Within r²SCAN, the As–B complex (As_{N}–B_{Ga}) in gallium nitride (GaN) (charge 0, Cs symmetry, local vibrational mode: the 3rd highest of 5, in a phonon gap) (remark: its lab check passed, but had no case like this) is found to have a ¹¹B→¹⁰B isotope shift of the harmonic frequency for the defect's B atom of 4.8 1/cm. The Si–Sr complex (Si_{La}–Sr_{La}) in A-type La2O3 (charge -2, C1 symmetry, local vibrational mode: the highest of 2, mainly a stretch of O-Si) was studied in r²SCAN (remark: its lab check passed, but had no case like this; the structure may be metastable in r2SCAN), where its ²⁸Si→³⁰Si isotope shift of the harmonic frequency for the defect's Si atom equals -7.8 1/cm and its change in harmonic vibrational frequency on ¹⁸O labelling of one ¹⁶O lying 1.71 Å from the Si of the defect equals -22.8 1/cm.